Crystal	System	Functional	Remark	¹¹B Fermi contact term A_iso [MHz]	Axial part b of the boron-11 hyperfine tensor (where A∥ = a + 2b) [MHz]
c-boron nitride	Fe substituting for B, charge 0, spin 5/2, about Td symmetry, nucleus: B with 4 N at 1.54 to 1.57 Å, 5.13 Å from the atom with the most spin, mean of 12 alike	HSE06 hybrid DFT	in a test radical the isotropic part was over 25% off the all-electron value	0.17	0.18